Simulation summary

| crystal | system | theory | remark | result |
|---|---|---|---|---|
| Ru(0001) (clean surface) | tricarbonyl(trimethylenemethane)ruthenium adsorbed on a full inhibitor layer of butyltrihydroxysilane (bound by Si(nBu)(OH)3 → SiC4H11O3* + ½ H2; 5.1 per nm²), supercell area of 1.57 nm² | rev-vdW-DF2//r2SCAN+rVV10 | not checked against measurements | E_ads of the molecule (negative = bound) -0.33 eV |
| hydroxylated monoclinic HfO2(-111), with 2.3 terminal OH and 2.3 bridging OH per nm² | inhibitor layer of (dimethylamino)trimethylsilane (bound by SiMe3(NMe2) + H* → SiC3H9* + C2H7N), 1.31 nm² cell, 0.8 molecules per nm² | r2SCAN+rVV10 | - | van der Waals surface coverage 0.24; maximum pinhole diameter 7.3 Å; mean h_top of the molecules, measured from the surface 3.9 Å |
| W(110), with half a layer of O in threefold hollows (2×1) | reaction MoO2Cl2 → MoOCl2* + O*, 1.13 nm² cell | optB88-vdW//r2SCAN+rVV10 | not checked against measurements; the path was followed in a higher electronic state | ΔE_r for forming the adsorbed products from the non-interacting reactants -2.23 eV |
| amorphous SiO₂ surface with an OH density of 4.1 nm⁻² | reaction O-H* + SiH2I2 → O-SiHI2* + H2 at a full inhibitor layer of (dimethylamino)trimethylsilane (bound by SiMe3(NMe2) + H* → SiC3H9* + C2H7N; 2.8 per nm²), less one molecule per cell,, supercell area of 1.45 nm² | r2SCAN+rVV10 | an unconfirmed saddle; one patch of a glass that a learned potential made; the slab has a lower form | atoms-in-molecules (AIM) charge of the reacting Si atom at the transition state 2.60 e |
| pristine TiN(100) | reaction C4H7O2* → C3H7* + CO2 at a full inhibitor layer of butanoic acid (bound by nPrCOOH → C4H7O2* + ½ H2; 5.6 per nm²), supercell area of 1.78 nm² | RPBE//r2SCAN+rVV10 | r2SCAN+rVV10 missed its lab check on layers' densities and losses | ΔE_rxn to the adsorbed products 2.82 eV; overall reaction energy to the desorbed, non-interacting products 1.92 eV; gaseous product desorption energy -0.90 eV |